vdW-DF gives Cd substituting for Si in FeB-type TiSi [Pnma] (1 in 16) a DOS near EF (about ±0.4 eV) of 0.492 states/eV per atom. PBEsol gives a neutral Al_As center (site 1 of 8) in GaAl₃As₄ [Cm] (32-atom cell, from the pure elements) (remark: doubtful) a formation energy E_f of 3.3 eV. HSE12s gives a Bi_Si center (next to 3 Co, 5 Hf and 1 Si) in Hf₂CoSi₂ [C2/m] (1 in 12) a DOS near EF (about ±0.4 eV) of 0.402 states/eV per atom. HSE12 gives a vanadium-for-titanium substitution (6-fold site) in Ti₂Ni [Fd3̄m] (1 in 16) a DOS near EF (about ±0.4 eV) of 0.371 states/eV per atom. rVV10 predicts that a 2D form of W₂Se₃Te [P2/m] (2 layers) has a computed minimum direct band gap of 1.250 eV. HSE06 predicts that Cl substituting for S in a sheet of GdSI (1 in 12) has a VBM depth below vacuum of 3.9 eV. PBEsol predicts that Rb₃TaSe₂Po₂ [Fmm2] has a harmonic mean of the directional hole effective masses of 0.768 m₀. PBEsol predicts that CaHOF(100) surface [Pmn2₁] (10.6 Å film) has a specific surface energy of 0.8 J m-2. PBEsol gives MgSc₅Ir₄(110) surface [P4/mmm] (6.6 Å film) a computed electronic band gap of 0.0 eV. PBEsol predicts that LaYSc₈Ni₁₀ [I4/mmm] has a DOS near EF (about ±0.4 eV) of 0.703 states/eV per atom and a mixing enthalpy with respect to P4/mmm YSc₄Ni₅ and P4/mmm LaSc₄Ni₅ of 7.966 meV/atom. PBEsol predicts that the (001) surface of Ba2GaSe [Cmcm] (6.8 Å film) has a work function Φ of 2.1 eV. r2SCAN predicts that MnFe₄Ni₅(110) surface [P4/m] (11.7 Å film) has an avg. NN distance rNN of 2.445 Å, a slab thickness between the outermost nuclei of 11.21 Å and a minimum interatomic distance of 2.394 Å. MS0 gives MgIrNiGa [F4̄3m] a DOS near EF (about ±0.4 eV) of 0.401 states/eV per atom. PET-OMat-S (machine-learned potential) predicts that La₃GeS₂ [P3̄m1] has an arithmetic mean of the Voigt and Reuss shear moduli of 33.32 GPa, an aggregate Young's modulus Y (VRH) of 85.54 GPa, an elastic stiffness constant C11 of 107.0 GPa, an elastic stiffness constant C12 of 38.26 GPa, an elastic stiffness constant C13 of 52.02 GPa and an elastic stiffness constant C33 of 93.99 GPa. r2SCAN gives Hf₂CoAu(010) surface [P2₁/m] (8.3 Å film) a work function Φ of 4.1 eV. mTASK gives RbBeCl₃ [C2/m] a computed largest gap near EF of 9.938 eV and a computed ε(lowest unoccupied) − ε(highest occupied) of 9.938 eV. PET-OMat-S (machine-learned potential) predicts that a neutral Pd-on-Ca antisite in CaPdCuGa [R3m] (32-atom cell, from the pure elements) has a formation energy E_f of 1.9 eV. HSE06 predicts that MgB₂C₂(001) surface [Pnnm] (9.7 Å film) has a computed electronic band gap of 2.1 eV. PBEsol+SOC predicts that the (100) surface of UIrSi3 [I4mm] (4.1 Å film) has a work function Φ of 4.5 eV. HSE06 gives a neutral Mg vacancy in MgTiZn2 [P4/mmm] (32-atom cell) a DOS near EF (about ±0.4 eV) of 0.401 states/eV per atom. SevenNet-0 (machine-learned potential) gives a neutral Vac_Ge center in Ni₄AlGe [Pmc2₁] (24-atom cell, from the pure elements) a formation energy E_f of 2.2 eV. rVV10 gives a S_Se center (site 2 of 3) in TiMoSe₃Te [P3m1] (1 in 12) a DOS near EF (about ±0.4 eV) of 0.402 states/eV per atom. HSEsol gives Bi₃SeS₃(010) surface [P2₁/m] (3.8 Å film) (remark: doubtful: it includes the strain energy of another functional's geometry) a specific surface energy of 0.2 J m-2. LDA gives the (110) surface of Heusler NbNi2Ga [Fm-3m] (6.3 Å film) (remark: doubtful: it includes the strain energy of another functional's geometry) a specific surface energy of 2.2 J m-2. vdW-DF2 gives MgZr₃N [Pm3̄m] a DOS near EF (about ±0.4 eV) of 0.583 states/eV per atom. HISS predicts that a Mn_Rh center in NbRh [P4/mmm] (1 in 16) has a DOS near EF (about ±0.4 eV) of 0.580 states/eV per atom, a spin polarization P close to the Fermi level of -2.20 % and a highest spin magnetic moment among all atomic sites of 4.368 μB. HSE06 predicts that a Cl_Br center in CaHSBr [P6₃mc] (1 in 18) has a cell parameter a of 4.348 Å, a length of lattice vector c of 13.14 Å, a mean dopant–neighbour distance over the 6 closest atoms of 3.231 Å and a ΔV/V (per-atom volumes) of -0.120 %. rev-vdW-DF2 predicts that Ca₂PtNiN [P4/mmm] has a DOS near EF (about ±0.4 eV) of 0.393 states/eV per atom. HSE06 gives InAlP₂ [I4̄2d] a computed minimum direct band gap of 2.365 eV. As measured, Al0.5In0.5P (alloy, F-43m) has a smallest direct gap of 2.61 eV (film, 6e+17 carriers per cm³, p-type cladding layer in laser structure, photoreflectance). SevenNet-0 (machine-learned potential) predicts that an Au_Pt center (8-fold site) in Y₂HfPt₃Si₄ [P4̄m2] (1 in 9) has a substitutional energy of 1.0 eV. MEAM (force field) gives MnFe₈(100) surface [I4/mmm] (8.4 Å film) a specific surface energy of 2.4 J m-2. r2SCAN gives a 2D form of AgSb₂Te₄ [R3̄m] (1 layer) a work function Φ of 4.9 eV.